formula	symmetry	case	method	remark	result
Y₆O₃N₂	No. 12	-	DFT-PBEsol	-	Θ_D (elastic) 505.8 K
SeS	No. 1	+2% biaxial strain in the (001) plane	PET-MAD-S 1.6+D3(BJ) (machine-learned potential)	doubtful: it relaxed to a cell whose proportions differ from the given one's by over 8%	E_strain 0.832 meV atom⁻¹; average in-plane stress (tensile positive) 0.231 GPa
Co₂IrNi₃Ga₂	No. 115	-0.75% biaxial strain in the (001) plane	DFT-PBEsol	-	cell volume per atom 11.5 Å3/atom
ordered Sn₀.₁Ge₀.₃Si₀.₆	No. 119	-	PET-OMAD-S (machine-learned potential)	-	elastic tensor component C44 49.63 GPa; ν (Hill average) 0.269; hardness (Vickers, empirical estimate) 6.114 GPa; polycrystalline P-wave velocity 5.797 km/s; aggregate shear-wave velocity V_S 3.258 km/s; Θ_D (elastic) 385.3 K
Sr₂Pd₃AuBi₄	No. 115	-	PET-MAD-S 1.6 (machine-learned potential)	without LO-TO splitting	highest Γ-point phonon frequency 160 1/cm
Cd₇STe₆	No. 160	-	PET-OMAD-S (machine-learned potential)	-	incompressibility 41 GPa
Pb₄MnSe₄Te	No. 82	-	DFT-PBEsol	doubtful: the gap is so narrow that the bands may be inverted	conduction-band effective mass 0.25 m0
Pt₂Ge₃Se₅	No. 166	at 3 GPa	DFT-PBEsol	doubtful	density of states within about 0.2 eV of the Fermi energy 0.413 states/eV per atom